Sn2P2S6 (Pc) by r2SCAN+rVV10 -> centroid of the Sn-projected phonon DOS 75 cm-1, centroid of the P-projected phonon DOS 406 cm-1, centroid of the S-projected phonon DOS 232 cm-1
monoclinic ordered Sc₂Se₂.₅S₀.₅ (C2/m, #12) by HSE06 + spin-orbit coupling -> intrinsic S at T = 300 K (DOS scattering model) 104 μV K⁻¹, intrinsic S at T = 600 K (DOS scattering model) -132 μV K⁻¹, intrinsic S at T = 900 K (DOS scattering model) -185 μV K⁻¹
trigonal phosphorus (P) (P-3m1, #164), 600 K by r2SCAN+rVV10 -> grain-interior phonon thermal conductivity parallel to a at 100 nm grain size 28 W/(m K), grain-interior phonon thermal conductivity parallel to b at 100 nm grain size 28 W/(m K), intragranular κ_lat along the c axis (grain size 100 nm) 1.5 W/(m K)
monoclinic Cu₃AsSeS₃ (Cm, #8) by DFT-r2SCAN -> centroid of the Cu-projected phonon DOS 121 cm-1, centroid of the As-projected phonon DOS 185 cm-1, centroid of the Se-projected phonon DOS 151 cm-1, centroid of the S-projected phonon DOS 252 cm-1
triclinic Er₂Cu(SO₄)₂(TeO₃)₂ (P-1, #2) by DFT-r2SCAN -> formation energy from the elements -2.00 eV/atom
tetragonal Sc₅SiS₄ (I4/m, #87) by DFT-r2SCAN -> root-mean-square displacement of scandium along the c axis at 298 K 0.083 Å, u_rms of Sc perpendicular to c at 298 K 0.082 Å, root-mean-square displacement of silicon along the c axis at 298 K 0.071 Å, u_rms of Si perpendicular to c at 298 K 0.072 Å, root-mean-square displacement of sulfur along the c axis at 298 K 0.075 Å, u_rms of S perpendicular to c at 298 K 0.075 Å
orthorhombic K₂Cu(CO₃)₂ (Fdd2, #43) by r2SCAN and HSE06 -> elastic stiffness C11 62.7 GPa, elastic stiffness C12 46.2 GPa, elastic stiffness C13 16.6 GPa, elastic stiffness C22 133 GPa, elastic stiffness C23 37.8 GPa, elastic stiffness C33 36.3 GPa
Ag2HgGeO4 (Fmm2) by DFT-r2SCAN -> shortest Ge–O distance 1.75 Å, shortest Hg–O distance 2.15 Å, shortest Ag–O distance 2.32 Å
hawleyite (cadmium sulfide) by DFT-r2SCAN -> phonon frequency ω of the mode with the highest Raman intensity 228 cm-1, integrated intensity of the strongest Raman line as a percentage of the total 100, scattering efficiency of the strongest Raman-active phonon 180 ×10⁻⁹ per cm per sr, Raman efficiency (total) 180 ×10⁻⁹ per cm per sr, ⟨ε∞⟩ 5.50 [lab value: electronic permittivity = 5.27 (zincblende)]
orthorhombic Rb₄Mg₃H₁₀ (Cmce, #64), n-type conduction by HSE06 + spin-orbit coupling -> maximum power factor per unit relaxation time (PF/τ) for Seebeck magnitudes ≥ 100 μV/K at 300 K 9.3 ×10¹⁰ W/(m K² s)
V5Te4 (C2/m), at 300 K by DFT-r2SCAN -> lattice heat conductivity 6.7 W/(m K), isotopically pure κph 6.8 W/(m K), polycrystalline lattice thermal conductivity (100 nm grain size) 3.9 W/(m K), lattice thermal diffusivity (D_lat) 3.8 mm²/s, volumetric heat capacity at constant volume 1.78 MJ/(m³ K), heat-capacity-weighted anharmonic linewidth (% of frequency) 0.76
monoclinic LaMoN₃ (C2/c, #15), n-type conduction by HSE06 + spin-orbit coupling -> Seebeck coefficient (1e+18 cm⁻³ doping, 900 K) -777 μV K⁻¹, Seebeck coefficient (1e+19 cm⁻³ doping, 900 K) -579 μV K⁻¹, Seebeck coefficient (1e+20 cm⁻³ doping, 900 K) -381 μV K⁻¹, Seebeck coefficient (1e+21 cm⁻³ doping, 900 K) -186 μV K⁻¹